DFT results

rev-vdW-DF2 run on bare Ru(0001) substrate, ordered monolayer of the thiol C4H10S (R-SH → RS* + ½ H2, R = butyl), 3.97 molecules/nm², 1 per cell (remark: this kind of calculation missed its lab check; such changes were mostly too negative) finished: work function change upon coating = -1.54 eV
optB88-vdW on rev-vdW-DF2 geometries run on bare α-Al2O3(0001), ordered monolayer of the phosphonic acid C8H19O3P (R-PO(OH)2 → RPO3H* + H*, R = octyl, H* on a surface anion), 2.56 molecules per nm², 1 per cell (remark: this kind of calculation missed its lab check; such changes were mostly too negative; protons moved, so the layer isn't quite the equation's product; includes a rearrangement of the surface) finished: change in work function after coating, taken as the vacuum-level step with band bending neglected = -0.37 eV